DFT results

formula & symmetry & case & theory & result \\
\hline
Ru7CoAl8 & Cmmm & neutral Co-on-Ru antisite (site 1 of 4), 32-atom cell, from the pure elements & r²SCAN+rVV10 & energy of formation 0.33 eV \\
Sr4RuFe3O12 & P4/mmm & neutral vacancy on the O sublattice (V_O) (site 4 of 4), supercell of 40 atoms & r2SCAN & average outward relaxation of the first-neighbor shell around the defect 0.053 Å; largest displacement magnitude among host-lattice atoms 0.216 Å \\
Ta2Pd9Au & P4/mmm & - & PBEsol & average DOS within approximately ±0.4 eV of the Fermi level 0.305 states/eV per atom \\
Mo2GaC(11-20) surface & R3m & 6.0 Å thick film & PBEsol & surface formation energy 2.60 J/m^2 \\